Simulation summary

transition-state theory with Eckart tunneling on PBE0-D3(BJ)//ωB97X-D3(BJ) predicts that Ga(C<sub>2</sub>H<sub>5</sub>)<sub>3</sub> + HBr → Ga(C<sub>2</sub>H<sub>5</sub>)<sub>2</sub>Br + C<sub>2</sub>H<sub>6</sub> (gas-phase protonolysis) (remark: the same calculation in ωB97M-V missed its lab check on rates) has a log10 of the rate constant in cm³ molecule⁻¹ s⁻¹ (100 °C, high-pressure limit) of -12.7, a log10 of the rate constant in cm³ molecule⁻¹ s⁻¹ (200 °C, high-pressure limit) of -12.8, a log10 of the rate constant in cm³ molecule⁻¹ s⁻¹ (300 °C, high-pressure limit) of -12.9 and a log10 of the rate constant in cm³ molecule⁻¹ s⁻¹ (400 °C, high-pressure limit) of -12.9. transition-state theory with Eckart tunneling on PBE0-D3(BJ)//ωB97X-D3(BJ) predicts that TiBr<sub>3</sub>Cl + HCl → TiBr<sub>2</sub>Cl<sub>2</sub> + HBr (gas-phase protonolysis) (remark: the same calculation in ωB97M-V missed its lab check on rates) has a log10 of the rate constant in cm³ molecule⁻¹ s⁻¹ (100 °C, high-pressure limit) of -19.1, a log10 of the rate constant in cm³ molecule⁻¹ s⁻¹ (200 °C, high-pressure limit) of -17.7, a log10 of the rate constant in cm³ molecule⁻¹ s⁻¹ (300 °C, high-pressure limit) of -16.7 and a log10 of the rate constant in cm³ molecule⁻¹ s⁻¹ (400 °C, high-pressure limit) of -16.0. transition-state theory with Eckart tunneling on r²SCAN-D4//ωB97X-D3(BJ) gives Ta(CH<sub>3</sub>)<sub>3</sub>Cl<sub>2</sub> + HBr → Ta(CH<sub>3</sub>)<sub>3</sub>BrCl + HCl (gas-phase protonolysis) (remark: the same calculation in ωB97M-V missed its lab check on rates) a log10 of the rate constant in cm³ molecule⁻¹ s⁻¹ (100 °C, high-pressure limit) of -20.1, a log10 of the rate constant in cm³ molecule⁻¹ s⁻¹ (200 °C, high-pressure limit) of -18.7, a log10 of the rate constant in cm³ molecule⁻¹ s⁻¹ (300 °C, high-pressure limit) of -17.7 and a log10 of the rate constant in cm³ molecule⁻¹ s⁻¹ (400 °C, high-pressure limit) of -17.0. transition-state theory with Eckart tunneling on PBE0-D3(BJ)//ωB97X-D3(BJ) predicts that the vapor-phase conversion of NbF<sub>5</sub> and GeH<sub>3</sub> into NbF<sub>4</sub> and GeH<sub>3</sub>F by an abstraction mechanism (remark: not checked against measurements) has a log10 of the rate constant in cm³ molecule⁻¹ s⁻¹ (100 °C, high-pressure limit) of -15.2, a log10 of the rate constant in cm³ molecule⁻¹ s⁻¹ (200 °C, high-pressure limit) of -14.8, a log10 of the rate constant in cm³ molecule⁻¹ s⁻¹ (300 °C, high-pressure limit) of -14.5 and a log10 of the rate constant in cm³ molecule⁻¹ s⁻¹ (400 °C, high-pressure limit) of -14.3. transition-state theory with Eckart tunneling on ωB97M-V//ωB97X-D3(BJ) predicts that Ta(CH<sub>3</sub>)<sub>3</sub>Cl<sub>2</sub> + CH<sub>3</sub>OH → Ta(CH<sub>3</sub>O)(CH<sub>3</sub>)<sub>2</sub>Cl<sub>2</sub> + CH<sub>4</sub> (gas-phase protonolysis) (remark: this method missed its lab check on rates) has a log10 of the rate constant in cm³ molecule⁻¹ s⁻¹ (100 °C, high-pressure limit) of -19.1, a log10 of the rate constant in cm³ molecule⁻¹ s⁻¹ (200 °C, high-pressure limit) of -18.3, a log10 of the rate constant in cm³ molecule⁻¹ s⁻¹ (300 °C, high-pressure limit) of -17.6 and a log10 of the rate constant in cm³ molecule⁻¹ s⁻¹ (400 °C, high-pressure limit) of -17.1. transition-state theory with Eckart tunneling on ωB97M-V//ωB97X-D3(BJ) predicts that the gas-phase abstraction MoH2(EtCp)2 + NH2 → MoH(EtCp)2 + NH3 (remark: not checked against measurements; overstated, as the saddle lies below the reactants) has a log10 of the rate constant in cm³ molecule⁻¹ s⁻¹ (100 °C, high-pressure limit) of -12.2, a log10 of the rate constant in cm³ molecule⁻¹ s⁻¹ (200 °C, high-pressure limit) of -12.4, a log10 of the rate constant in cm³ molecule⁻¹ s⁻¹ (300 °C, high-pressure limit) of -12.5 and a log10 of the rate constant in cm³ molecule⁻¹ s⁻¹ (400 °C, high-pressure limit) of -12.5. transition-state theory with Eckart tunneling on ωB97M-V//ωB97X-D3(BJ) gives the gas-phase protolysis Pt(MeCp)(CH3)3 + (CH3)3CNH2 → Pt((CH3)3CNH)(MeCp)(CH3)2 + CH4 (remark: this method missed its lab check on rates) a log10 of the rate constant in cm³ molecule⁻¹ s⁻¹ (100 °C, high-pressure limit) of -42.7, a log10 of the rate constant in cm³ molecule⁻¹ s⁻¹ (200 °C, high-pressure limit) of -37.2, a log10 of the rate constant in cm³ molecule⁻¹ s⁻¹ (300 °C, high-pressure limit) of -33.6 and a log10 of the rate constant in cm³ molecule⁻¹ s⁻¹ (400 °C, high-pressure limit) of -30.9. transition-state theory with Eckart tunneling on r²SCAN-D4//ωB97X-D3(BJ) gives the gas-phase abstraction Mo((CH3)3CN)2(N(CH3)2)2 + CH3 → Mo(CH3C(CH2)(CH3)N)((CH3)3CN)(N(CH3)2)2 + CH4 (remark: not checked against measurements) a log10 of the rate constant in cm³ molecule⁻¹ s⁻¹ (100 °C, high-pressure limit) of -17.8, a log10 of the rate constant in cm³ molecule⁻¹ s⁻¹ (200 °C, high-pressure limit) of -17.1, a log10 of the rate constant in cm³ molecule⁻¹ s⁻¹ (300 °C, high-pressure limit) of -16.5 and a log10 of the rate constant in cm³ molecule⁻¹ s⁻¹ (400 °C, high-pressure limit) of -16.0. transition-state theory with Eckart tunneling on CCSD(T)//ωB97X-D3(BJ) predicts that Al(CH<sub>3</sub>)(NH<sub>2</sub>)<sub>2</sub> + NH<sub>3</sub> → Al(NH<sub>2</sub>)<sub>3</sub> + CH<sub>4</sub> (gas-phase protonolysis) (remark: the same calculation in ωB97M-V missed its lab check on rates) has a log10 of the rate constant in cm³ molecule⁻¹ s⁻¹ (100 °C, high-pressure limit) of -20.6, a log10 of the rate constant in cm³ molecule⁻¹ s⁻¹ (200 °C, high-pressure limit) of -19.2, a log10 of the rate constant in cm³ molecule⁻¹ s⁻¹ (300 °C, high-pressure limit) of -18.1 and a log10 of the rate constant in cm³ molecule⁻¹ s⁻¹ (400 °C, high-pressure limit) of -17.3. transition-state theory with Eckart tunneling on ωB97M-V//ωB97X-D3(BJ) predicts that the homogeneous gas reaction of IrCl3 with N2O yielding IrOCl3 and N2 by transfer of an oxygen atom (remark: this method missed its lab check on rates; needs a change of spin, so may be far slower; strong spin-orbit coupling is left out; a far lower saddle may exist) has a log10 of the rate constant in cm³ molecule⁻¹ s⁻¹ (100 °C, triplet path, high-pressure limit) of -20.5, a log10 of the rate constant in cm³ molecule⁻¹ s⁻¹ (200 °C, triplet path, high-pressure limit) of -18.9, a log10 of the rate constant in cm³ molecule⁻¹ s⁻¹ (300 °C, triplet path, high-pressure limit) of -17.8 and a log10 of the rate constant in cm³ molecule⁻¹ s⁻¹ (400 °C, triplet path, high-pressure limit) of -17.0. transition-state theory with Eckart tunneling on ωB97M-V//ωB97X-D3(BJ) gives the gas-phase protolysis Ti(CH3)(NH2)Cp2 + NH3 → Ti(NH2)2Cp2 + CH4 (remark: this method missed its lab check on rates) a log10 of the rate constant in cm³ molecule⁻¹ s⁻¹ (100 °C, high-pressure limit) of -35.8, a log10 of the rate constant in cm³ molecule⁻¹ s⁻¹ (200 °C, high-pressure limit) of -31.0, a log10 of the rate constant in cm³ molecule⁻¹ s⁻¹ (300 °C, high-pressure limit) of -27.8 and a log10 of the rate constant in cm³ molecule⁻¹ s⁻¹ (400 °C, high-pressure limit) of -25.6. transition-state theory with Eckart tunneling on r²SCAN-D4//ωB97X-D3(BJ) predicts that the gas-phase ligand exchange between Ir(acac)(CO)<sub>2</sub> and TiCl<sub>4</sub> yielding IrCl(CO)<sub>2</sub> and Ti(acac)Cl<sub>3</sub> (acac: acetylacetonate) (remark: not checked against measurements) has a log10 of the rate constant in cm³ molecule⁻¹ s⁻¹ (100 °C, high-pressure limit) of -19.0, a log10 of the rate constant in cm³ molecule⁻¹ s⁻¹ (200 °C, high-pressure limit) of -18.3, a log10 of the rate constant in cm³ molecule⁻¹ s⁻¹ (300 °C, high-pressure limit) of -17.7 and a log10 of the rate constant in cm³ molecule⁻¹ s⁻¹ (400 °C, high-pressure limit) of -17.3.